reaction N2H4* → 2 NH2* on Ru(10-15) precovered with 1.2 dmpd per nm², 1.69 nm² cell, dmpd: 2,4-dimethylpentadienyl
functional: r2SCAN+rVV10//rev-vdW-DF2
remark: the same calculation in rev-vdW-DF2 missed its lab check on clean surfaces' barriers
activation barrier relative to the adsorbed reactant: 0.48 eV
reverse activation energy relative to the separately adsorbed products: 3.07 eV

surface step Si(CH3)2(CHCH2)* → Si(CH3)2* + CH2CH* on aluminum/copper-terminated η2-CuAl(001), cell axes b < c < a
functional: RPBE//rev-vdW-DF2
activation barrier relative to the adsorbed reactant: 1.49 eV

decomposition step of surface-bound cyclic CH2CH2CH2CH2CH2CH2 to cyclic CH2CH2CH2CH2CH2CH plus adsorbed H on Ir(100)
functional: r2SCAN+rVV10//rev-vdW-DF2
remark: the same calculation in rev-vdW-DF2 missed its lab check
activation barrier relative to the adsorbed reactant: 0.29 eV
E_TS relative to the gas-phase reactant: -0.62 eV

reaction Al(N(CH3)2)(acac)* → Al(N(CH3)2)* + acac* on Al-terminated Ni2Al3(10-11), acac: acetylacetonate
functional: r2SCAN+rVV10//rev-vdW-DF2
remark: the same calculation in rev-vdW-DF2 missed its lab check
activation barrier relative to the adsorbed reactant: 1.57 eV

RhO(CH2CHCHCH2)* → RhO* + CH2CHCHCH2* on Rh(100)
functional: rev-vdW-DF2
remark: this method missed its lab check
activation barrier relative to the adsorbed reactant: 0.42 eV

the reaction CH3CH(CH3)OH* → CH3CH(CH2)OH* + H* on Pt(111)
functional: r2SCAN+rVV10//rev-vdW-DF2
remark: the same calculation in rev-vdW-DF2 missed its lab check
activation barrier relative to the adsorbed reactant: 0.73 eV
E_TS relative to the gas-phase reactant: -0.22 eV

bond scission in CoH(PF3)4* to give CoH(PF3)3* and PF3* on Si-terminated CoSi2(111) with a pre-existing H adlayer of 8.1 atoms per nm², simulation cell of 1.49 nm² in the surface plane
functional: r2SCAN+rVV10//rev-vdW-DF2
remark: the same calculation in rev-vdW-DF2 missed its lab check on clean surfaces' barriers; the layer has a lower arrangement that the search missed; only an estimate, as no saddle converged
activation barrier relative to the adsorbed reactant: 1.75 eV
E_TS relative to the gas-phase reactant: 1.01 eV
ΔE_a,app (covered − clean), with gas-phase reference states: -0.28 eV

reaction NiCp(NO)* → Ni(NO)* + (Cp)* on Ni(111)
functional: r2SCAN+rVV10//rev-vdW-DF2
remark: the same calculation in rev-vdW-DF2 missed its lab check; only an estimate, as no saddle converged
activation barrier relative to the adsorbed reactant: 0.76 eV
E_TS relative to the gas-phase reactant: -1.81 eV

reaction AlH(N(CH3)2)2* → Al(N(CH3)2)2* + H* on Al/Ru-terminated RuAl(110)
functional: r2SCAN+rVV10//rev-vdW-DF2
remark: the same calculation in rev-vdW-DF2 missed its lab check; the slab's lower magnetic state isn't used; the top lies below the separated reactants or products
activation barrier relative to the adsorbed reactant: 0.14 eV
E_TS relative to the gas-phase reactant: -3.78 eV

the reaction Cu(P(CH3)3)(acac)* → Cu(P(CH3)3)* + acac* on Al-terminated θ-CuAl2(001) precovered with 10.9 Al per nm², 1.83 nm² cell, acac: acetylacetonate
functional: RPBE//rev-vdW-DF2
remark: the surface itself rearranges; an adsorbed state may be short-lived; it may split as it lands; the saddle has no imaginary mode on a rigid slab; an earlier saddle may be higher
activation barrier relative to the adsorbed reactant: 0.10 eV

reaction SiH2Cl2* → SiH2Cl* + Cl* on Ni/Si-terminated NiSi(111) precovered with 1.9 (EtCp) per nm², simulation cell of 1.54 nm² in the surface plane
functional: optB88-vdW//rev-vdW-DF2
remark: the same calculation in rev-vdW-DF2 missed its lab check on clean surfaces' barriers; an adsorbed state may be short-lived; only an estimate, as no saddle converged
activation barrier relative to the adsorbed reactant: 0.24 eV

splitting of surface-bound MoOCl4 into adsorbed MoOCl3 and one chlorine adatom on the silicon-terminated (110) face of Mo3Si precovered with 14.8 oxygen atoms per square nanometer, simulation cell of 1.35 nm² in the surface plane
functional: r2SCAN+rVV10//rev-vdW-DF2
remark: the same calculation in rev-vdW-DF2 missed its lab check on clean surfaces' barriers; the surface itself rearranges; an adsorbed state may be short-lived; only a state on top of the layer, and a chemisorbed one may have been missed; it may split as it lands; the layer has a lower arrangement that the search missed; the layer rearranges into a higher form than its reference, and a lower one may exist
activation barrier relative to the adsorbed reactant: 0.01 eV